r²SCAN predicts that the (001) surface plane of Y2Tc2C3 (C2/m, no. 12) has a surface formation energy of 1.62 J m⁻².
r²SCAN gives the (211) surface of Sc4C3 (I-43d) (remark: may be polar) a surface formation energy of 1.96 J m⁻².